Q: What does HSE06 + spin-orbit coupling give for electrons in TlBS2 (R-3m)?
A: The highest power factor over relaxation time (300 K) is 8.8 ×10¹⁰ W/(m K² s), the highest power factor over relaxation time (600 K) is 14 ×10¹⁰ W/(m K² s) and the highest power factor over relaxation time (900 K) is 14 ×10¹⁰ W/(m K² s).

Q: What does r2SCAN + spin-orbit coupling give for positive charge carriers (holes) in BaCu4S3 (No. 63) (remark: The undoped crystal's own electrons and holes change the coefficient by 10 μV/K or more up to 10¹⁸ per cm³ at 300 K, up to 10¹⁹ at 600 K and up to 10²⁰ at 900 K, and the second set's often at heavier doping and lower temperature too. Those values, of which some even have their sign reversed, hang on the gap, and on giving electrons and holes the same relaxation time. r2SCAN usually makes a gap too narrow. HSE06 gives these bands a gap of 0.88 eV)?
A: The highest power factor over relaxation time (300 K) is 5.6 ×10¹⁰ W/(m K² s), the highest power factor over relaxation time (600 K) is 14 ×10¹⁰ W/(m K² s) and the highest power factor over relaxation time (900 K) is 24 ×10¹⁰ W/(m K² s).

Q: What does r2SCAN + spin-orbit coupling give for holes in Dy2NiAs2 (P63/mmc) (remark: The undoped crystal's own electrons and holes change the coefficient by 10 μV/K or more up to 10²¹ per cm³ at 300 K, up to 10²¹ at 600 K and up to 10²¹ at 900 K, and the second set's often at heavier doping and lower temperature too. Those values, of which some even have their sign reversed, hang on the overlap, and on giving electrons and holes the same relaxation time. r2SCAN can close a real gap. In the DFT code and without spin-orbit coupling, HSE06 gives these bands no gap)?
A: The highest power factor over relaxation time (300 K) is 0.00066 ×10¹⁰ W/(m K² s).

Task: estimate the r2SCAN + spin-orbit coupling result for positive charge carriers (holes) in AgScSnS4 (No. 74) (remark: The undoped crystal's own electrons and holes change the coefficient by 10 μV/K or more up to 10¹⁹ per cm³ at 600 K and up to 10²⁰ at 900 K, and the second set's often at heavier doping and lower temperature too. Those values, of which some even have their sign reversed, hang on the gap, and on giving electrons and holes the same relaxation time. r2SCAN usually makes a gap too narrow. HSE06 gives these bands a gap of 0.92 eV).
Answer: highest power factor over relaxation time (with a coefficient of at least 100 microvolt per K, 300 K) 13 ×10¹⁰ W/(m K² s)

Q: What does HSE06 + spin-orbit coupling give for electrons in AgIn3P2Te2 (P-4m2)?
A: The highest power factor over relaxation time (300 K) is 1.1 ×10¹⁰ W/(m K² s), the highest power factor over relaxation time (600 K) is 4.1 ×10¹⁰ W/(m K² s) and the highest power factor over relaxation time (900 K) is 12 ×10¹⁰ W/(m K² s).

Task: estimate the HSE06 + spin-orbit coupling result for holes in BaCuP (P63/mmc).
Answer: highest power factor over relaxation time (with a coefficient of at least 100 microvolt per K, 300 K) 5.0 ×10¹⁰ W/(m K² s), highest power factor over relaxation time (with a coefficient of at least 100 microvolt per K, 600 K) 13 ×10¹⁰ W/(m K² s) and highest power factor over relaxation time (with a coefficient of at least 100 microvolt per K, 900 K) 21 ×10¹⁰ W/(m K² s)

Task: estimate the HSE06 + spin-orbit coupling result for holes in Sc2S3 (C2/c).
Answer: highest power factor over relaxation time (with a coefficient of at least 100 microvolt per K, 300 K) 5.3 ×10¹⁰ W/(m K² s)

Task: estimate the r2SCAN + spin-orbit coupling result for conduction electrons in ZrSnO3 (No. 148).
Answer: highest power factor over relaxation time (300 K) 32 ×10¹⁰ W/(m K² s), highest power factor over relaxation time (600 K) 51 ×10¹⁰ W/(m K² s) and highest power factor over relaxation time (900 K) 65 ×10¹⁰ W/(m K² s)